Computed values

| Crystal | System | Theory | Result |
|---|---|---|---|
| CH2CH2OH adsorbed on Ru(0001) precovered with 5.9 CH3 per nm² | 1.02 nm² cell | rev-vdW-DF2 | shortest bond from adsorbate C to surface Ru 2.18 Å; shortest bond from adsorbate O to surface Ru 2.20 Å; longest C-H bond length within the adsorbate 1.11 Å; C-C bond length within the adsorbate 1.51 Å; C-O bond length within the adsorbate 1.46 Å; O-H bond length within the adsorbate 0.98 Å |
| EtCpH adsorbed on Al/Ru-terminated RuAl(110) | EtCpH: 1-ethylcyclopentadiene | rev-vdW-DF2 | shortest bond from adsorbate C to surface Ru 2.20 Å; longest C-C bond length within the adsorbate 1.54 Å |